Computed values

[v2-sregTM] Sr2FeIr4Ge3 (P-4m2): density of states within about 0.2 eV of the Fermi level = 0.558 states/eV per atom, spin polarisation near the Fermi level = -33.37 %, largest spin moment on one atom = 2.940 μB
[r2SCAN] Ti4Cr3 (I4/mmm): density of states within about 0.2 eV of the Fermi level = 1.478 states/eV per atom
[GW (G0W0@r²SCAN)] C6H3Cl2NO2 (P21/m), at 4 GPa: calculated smallest direct gap = 4.606 eV
[PBEsol] Al2B2N3As (R3m): volume = 10 Å³ per atom
[PBEsol+DMFT] AlFe2Si (P4/mmm): largest lasting moment of a d shell in the paramagnet = 0.210 μB, largest instantaneous moment of a d shell = 1.595 μB, mass enhancement of the quasiparticles = 1.373
[OFR2] Co7Zr (Fm-3m), fixed ZrIr7 cell: calculated band gap = 0.0 eV
[PET-OMAD-S (machine-learned potential)] Zn8S6TeSe (Pm): formation energy = -0.7 eV per atom
[PBEsol] tetragonal dimolybdenum boride, (100)-plane biaxial strain: -1.5% (remark: doubtful: the k-mesh, or the interpolation on it, may be too coarse): density of states within about 0.2 eV of the Fermi level = 0.696 states/eV per atom